First-principles data

W3GaC2 (P6_3/mmc); r2SCAN+rVV10 (remark: doubtful: it includes the strain energy of another functional's geometry); enthalpy of formation: 0.17 eV/atom
Hf3Ta4TiSi4 (Amm2), +2% biaxial strain in the (001) plane, other dimensions held; r2SCAN; average nearest-neighbour interatomic distance: 2.647 Å; shortest Ta–neighbor distance in the first coordination shell: 2.676 Å; longest Ta bond length in the first coordination shell: 3.407 Å
Mn7NiN2 (P4/mmm), same cell size and shape as Mn7PdN2; PBEsol (remark: doubtful); density of electronic states g(E) within roughly 0.2 eV on either side of the Fermi level: 0.908 states/eV per atom; spin polarisation in the vicinity of the Fermi level: -30.46 %; largest atomic spin magnetic moment: 2.942 Bohr magnetons
In5AlP4Bi2 (P3m1); LDA; density of electronic states g(E) within roughly 0.4 eV on either side of the Fermi level: 0.160 states/eV per atom
Zn4MnSe4Te (I-4); PBEsol0; computed band gap Eg: 2.74 eV
TaRhCu4 (F-43m); PBEsol+DMFT; maximum PM-phase persistent d-shell moment: 0.027 Bohr magnetons; maximum instantaneous local moment of a d shell: 1.195 Bohr magnetons; mass enhancement m*/m: 1.025
Zr2RuSi2 (Immm); PET-OMat-S (machine-learned potential); enthalpy of formation: -0.91 eV/atom
Sr2Bi2O7 (C2/m); r2SCAN; conduction-band effective mass: 0.50 mₑ